DFT results

Formula, Space group, Method, Ce site magnetic moment without the 4f moments on Tb [μB]
Rb2CeTbSe4, "P2/m, monoclinic", r2SCAN+rVV10, 1.01
La4Ce3TbN8, "R-3m, rhombohedral", r2SCAN, 0.45